Calculated properties

Q: What does r2SCAN molecular dynamics give for the recoil ejection of P from the surface of clean InP(110) surface (single trajectory, 6.967 eV given to the P 0.01 Å lower than the top atom of the slab (3 P-In bonds to the surface), directed 50° off the outward normal along a random unobstructed azimuth, 1.47 nm² lateral cell, 0 K)?
A: The sphere-integrated magnetic moment on the P after 12.78 fs is 0.00 μ_B, the sphere-integrated magnetic moment on the P after 24.53 fs is 0.00 μ_B, the sphere-integrated magnetic moment on the P after 37.75 fs is 0.13 μ_B, the sphere-integrated magnetic moment on the P after 50.39 fs is 0.80 μ_B, the sphere-integrated magnetic moment on the P after 67.21 fs is 0.94 μ_B and the sphere-integrated magnetic moment on the P after 92.42 fs is 1.10 μ_B.